According to MACE-MPA-0+D3(BJ) (machine-learned potential), ScGaWO6 (P-31c) (remark: without LO-TO splitting) has a highest Γ-point phonon frequency of 787 1/cm. According to rVV10, ZrSSe (P21/m) has a calculated Eg (direct) of 0.699 eV. At the DFT-PBEsol level, IrRhZnAl (F-43m) (-2.4% biaxial strain in the (110) plane) shows a volume of 12.8 Å³/atom. According to r2SCAN-L, MgZrCu4 (F-43m) has a N(E) within ~0.2 eV of EF of 0.443 states/eV per atom. According to r2SCAN+D3(BJ), TiF (titanium monofluoride) (R-3m) has a volume of 12.9 Å³/atom. According to AM05, SnCdS2 (P3m1) (on the lattice of SnHgS2) has a calculated energy band gap of 0.00 eV. According to r2SCAN0, Al3P2As (C222) (at 1.5 GPa) has a calculated energy band gap of 2.84 eV. At the MACE-MPA-0 (machine-learned potential) level, ZnPt2Si2 (C2/m) (remark: without LO-TO splitting) shows a highest Γ-point phonon frequency of 389 1/cm.